DFT results

We ran TASK on Si_C near the 4H-SiC(11-20)/SiO2 interface (in 4H-SiC, 3.7 Å from interface 2, site coordinated by 4 Si) (remark: one site in one model; shallow levels aren't counted; includes a wider rearrangement of the stack; its depth differs with its charge) and found that its stable charge state at the VBM of 4H-SiC is 4 e and its stable charge state at the CBM of 4H-SiC is 0.00 e.